With ωB97M(2) with measured sublimation enthalpies and rev-vdW-DF2's formation energy of the solid, we obtain for the reaction NbBr5(g) + 2 SiHCl3(g) + 9/2 H2(g) → NbSi2(s) + 5 HBr(g) + 6 HCl(g) (remark: the same calculation in ωB97M-V missed its lab check) a ΔH_rxn(298 K) of 5.59 eV.
Calculations on a Si vacancy near the interface of SiO2 on Si(001) (model 3) (4.8 Å into the Si from interface 2, at a site bonded to 4 Si, Fermi level at the VBM of Si, against Si) with HISS (remark: one site in one model; a nearby site is lower; a lower state of another sort isn't counted; not checked against measurements) yield a formation energy of the defect with charge q = 0 of 3.92 eV.
Calculations on an In atom (bonded to 6 O at 2.12 to 2.29 Å) in low-density non-crystalline InGaZnO4 (mass density 5.53 g/cm³) (defect-free, quenched sample 1) with r2SCAN with semicore states (remark: such values missed their lab check, which had only other elements; a learned potential made the glass) yield a quadrupole coupling constant C_Q of ¹¹⁵In of 213 MHz.
With r2SCAN+rVV10, we obtain for manganese cluster (n = 3) on a bare monoclinic-phase HfO2(-111) substrate (lowest flat-lying form) a shortest Mn-Mn internuclear distance in the cluster of 2.55 Å, a nearest-neighbour distance to surface O of 1.96 Å, a qB(cluster) of 0.93 e, a net Hirshfeld spin moment of the cluster of 4.8 μ_B and a cluster adhesion energy referenced to the unrelaxed gas-phase cluster in its supported shape (positive means bound) of 4.49 eV.
With r2SCAN+rVV10//rev-vdW-DF2, we obtain for the dissociation of adsorbed SiClN(CH3)2 into adsorbed SiN(CH3)2 and Cl on the Co/Si-terminated CoSi(100) surface (remark: not checked against measurements; the slab's lower magnetic state isn't used) a reaction energy with each species adsorbed separately of 0.52 eV.
Calculations on the reaction SiH3(NiPr2) → SiH3* + NiPr2* (SiH3(NiPr2) = (diisopropylamino)silane) at a full inhibitor layer of butanethiol (bound by BuSH → C4H9S* + ½ H2; 5.9 per nm²), less one molecule per cell, on bare Mo(110) (1.54 nm² cell, gas at 10 Pa) with transition-state theory on rev-vdW-DF2//r2SCAN+rVV10 (remark: not checked against measurements; from a constrained structure, not a true saddle; the inhibitors move aside, over an unknown barrier; with estimated vibrations) yield a log10 of the rate constant from the adsorbed state in s⁻¹ at 250 °C of -14.0.
Calculations on the gas-phase reaction SeMe(iPr) → SeMe + iPr with a collision-limit estimate on ωB97M(2)//PBE0-D3(BJ) (remark: not checked against measurements) yield a maximum possible log10 k∞ at 200 °C, k∞ in s⁻¹ of -9.5, a maximum possible log10 k∞ at 300 °C, k∞ in s⁻¹ of -4.5 and a maximum possible log10 k∞ at 400 °C, k∞ in s⁻¹ of -1.1.
With DFT (PBEsol), we obtain for Ni2GeP (space group No. 57) (r2SCAN structure, axes c < b < a) a (ρ₀λ)_a, constant mean free path of 12.2 ×10⁻¹⁶ Ω m², a ρ₀λ product along b (constant mean free path approximation) of 8.92 ×10⁻¹⁶ Ω m², a (ρ₀λ)_c, constant mean free path of 9.63 ×10⁻¹⁶ Ω m² and a ρ0λ from the directionally averaged conductivity in the constant-mean-free-path approximation of 10.1 ×10⁻¹⁶ Ω m².
Calculations on interstitial H in amorphous In-Zn oxide (In:Zn = 2:1) (mean over sites) with HISS (remark: a learned potential made the glass; not checked against measurements; only 9 of 32 sites gave a value; in r2SCAN it would probably ionise first at most sites; a larger cell would probably lower r2SCAN's barrier at most sites) yield a lowest activation energy for one-step transfer of H from metal to oxygen forming OH, charge -1 of 1.48 eV.
Calculations on half-Heusler MgPdSb with RPBE + Boltzmann transport (remark: the same calculation in r2SCAN missed its lab check) yield an electron mean free path at 295 K, ρλ/ρph of 9.69 nm and a current-weighted average mean free path of electrons at 295 K of 10.2 nm.
Calculations on SnMo6Se8 (tin molybdenum selenide) (space group No. 148) (r2SCAN structure) with HSE06 hybrid DFT yield a ⟨vF⟩ of 2.31 ×10⁵ m/s.
Calculations on Cu (space group No. 225) (in compression along [100], other stresses relaxed) with r2SCAN meta-GGA yield a lateral strain normal to both the load axis and [010] at 8% axial compression of 4.0 %, a lateral strain normal to both the load axis and [010] at 8.3% axial compression of 4.2 %, a lateral strain normal to both the load axis and [010] at 8.6% axial compression of 4.4 %, a lateral strain normal to both the load axis and [010] at 10% axial compression of 5.2 % and a lateral strain normal to both the load axis and [010] at 12% axial compression of 6.5 %.
With RPBE ΔSCF on r2SCAN+rVV10 geometries, we obtain for an O atom (in CO; bonded to C, and to W of the surface) of reacted CO2 (split into CO (on W) and O (on W)) on uncovered (110) face of tungsten (coverage 0.88 per nm²) (remark: its lab check passed, but had no case like this; other products may be lower) an O 1s core-electron binding energy (CEBE) from EF on a scale anchored to one measured line of 531.07 eV.
With r2SCAN+rVV10, we obtain for a neutral Sn atom on Si's site in 2×2 adatom structure of clean Si(111) (1.54 nm² cell) (remark: this method missed its lab check) a segregation energy from the sixth atomic layer to an adatom's place (negative if favourable) of -1.15 eV, a segregation energy from the sixth atomic layer to the top atomic layer (a site that bears an adatom) (negative if favourable) of -0.63 eV, a segregation energy from the sixth atomic layer to the top atomic layer (a threefold site) (negative if favourable) of -0.68 eV, a segregation energy from the 6th to the 2nd atomic layer, negative if favorable of -0.42 eV and a total-energy difference E_3rd layer − E_6th layer of -0.19 eV.
Calculations on interstitial Ir in 4H-SiC (space group P63mc) (net spin 0 μB at charge +3 and 1 μB at charge +2) with r2SCAN meta-GGA (remark: one charge is never the lowest (negative U); such values missed their lab check) yield an E_rel (q = +3, from the q = +2 geometry) of 0.48 eV, a Huang–Rhys factor in charge state +3, starting from the geometry of charge state +2 of 9.0, a ħω_eff, charge state q = +3, along the +3/+2 configuration coordinate of 47 meV, an E_rel (q = +2, from the q = +3 geometry) of 0.32 eV, a Huang–Rhys factor in charge state +2, starting from the geometry of charge state +3 of 6.8 and a ħω_eff, charge state q = +2, along the +3/+2 configuration coordinate of 38 meV.
With B2GP-PLYP-D3(BJ)//ωB97X-D3(BJ), we obtain for the gas-phase ion-pair formation e⁻ + HfCl3(OMe) → HfCl3⁻ + OCH3⁺ (rearranged) + e⁻ (remark: not checked against measurements) a 0 K thermochemical threshold energy of 11.32 eV.
Calculations on H2O adsorbed on amorphous Al2O3 with 7.2 F per nm² (coverage 0.90 per nm², intact) with RPBE-D3//r2SCAN+rVV10 (remark: not checked against measurements; one small patch, and a learned potential made the glass; the surface is metastable, as it has a lower form; a bond of the surface opens) yield an adsorption energy, negative when adsorption is favourable of -1.21 eV.
Calculations on the aqueous equilibrium [CdF(H2O)5]⁺ + F⁻ ⇌ [CdF2(H2O)4] + H2O with PBE0-D3(BJ)/SMD//B3LYP-D4 with no outer waters (remark: the same calculation in ωB97M-V/SMD missed its lab check; the method's mean absolute error on like measurements is 8.8 log units) yield a log stability constant (log₁₀ K) at 25 °C of 9.5.
With PBEsol ΔSCF on r2SCAN+rVV10 geometries, we obtain for a Cl atom (bonded to Ga, and to Al of the surface; one of 2 alike) of intact adsorbed GaCl3 on bare NiAl(110) (coverage 1.08 per nm²) (remark: its lab check passed, but had no case like this; at best metastable, as a reacted form is lower) a Cl 2p3/2 core-electron binding energy (CEBE) from EF on a scale anchored to one measured line of 198.54 eV.
With RPBE, we obtain for AlN (aluminum nitride) (space group No. 186) (wurtzite structure, in tension along [10-10], other stresses relaxed) a σ_true at 1% tensile strain of 3.12 GPa, a σ_true at 2.5% tensile strain of 7.75 GPa, a σ_true at 5% tensile strain of 15.2 GPa, a σ_true at 7.5% tensile strain of 22.2 GPa, a σ_true at 10% tensile strain of 28.4 GPa and a σ_true at 12.5% tensile strain of 33.8 GPa.
Calculations on Mg_Al in zinc-blende AlAs with r2SCAN meta-GGA yield a minimum Mg–As interatomic distance in charge state 0 of 2.49 Å and a Mg dopant offset from the lattice site at q = 0 of 0.06 Å.
Calculations on H + B(CH3)3 → H2 + B(CH2)(CH3)2 (abstraction, gas phase) with ωB97M-V//ωB97X-D3(BJ) yield a ΔHr(T = 298 K) of -30.4 kJ/mol, a reaction Gibbs energy ΔrG at 100 °C and 1 bar of -39.8 kJ/mol, a reaction Gibbs energy ΔrG at 200 °C and 1 bar of -43.0 kJ/mol, a reaction Gibbs energy ΔrG at 300 °C and 1 bar of -46.4 kJ/mol and a reaction Gibbs energy ΔrG at 400 °C and 1 bar of -49.8 kJ/mol.
With optB88-vdW//rev-vdW-DF2, we obtain for CHCHC(ads) → CCHC(ads) + H(ads) on the Co(0001) surface (remark: the same calculation in rev-vdW-DF2 missed its lab check) a transition-state energy relative to the adsorbed reactant of 0.68 eV.
With scalar-relativistic MP2, we obtain for a free pair of neutral arsenic and osmium atoms (lowest electronic state found, head-on collision, by centre-of-mass energy) (remark: not checked against measurements; lacks spin-orbit coupling, which matters here) a closest-approach distance at 1 eV of 1.755 Å, a closest-approach distance at 3 eV of 1.692 Å, a closest-approach distance at 10 eV of 1.561 Å, a closest-approach distance at 30 eV of 1.387 Å, a closest-approach distance at 100 eV of 1.141 Å and a closest-approach distance at 300 eV of 0.907 Å.